Calculated properties

Compound	Space group	Method	Remark	Mixing energy relative to HfW2O8 and HfMo2O8 in the P-3m1 structure [meV/atom]
HfMoO8W	P3m1	r2SCAN+D3(BJ)	doubtful: the cell and its end members may not have kept one structure	0.257